* CoFe4Mn3 (No. 129): r2SCAN calculated band gap E_g 0.00 eV
* F12Mn2Pd2Rb3 (No. 25): r²SCAN+U calculated band gap E_g 1.07 eV
* Mo2Se6W (No. 189): HSE06 calculated band gap E_g 1.77 eV
* BCa3N3 (No. 63): HSE06 calculated band gap E_g 1.92 eV
* AgAl3As2Se2 (No. 115): HSE06 calculated band gap E_g 2.07 eV
* Fr2KYCl6 (I4/m): DD-r²SCANH with spin-orbit coupling calculated band gap E_g 8.44 eV
* La4Pb3 (I-43d): PBE calculated band gap E_g 0.00 eV
* Ba2Cu2ThSe5 (C2/m): HSE06 calculated band gap E_g 1.38 eV
* Ba4InNbO8 (No. 129): HSE06 calculated band gap E_g 4.16 eV
* sodium orthosilicate (Na4SiO4) (No. 137): HSE06 calculated band gap E_g 5.15 eV
* KPaSe3 (No. 221): HSE06 calculated band gap E_g 1.61 eV
* FLiMo2S4 (No. 166): HSE06 calculated band gap E_g 1.52 eV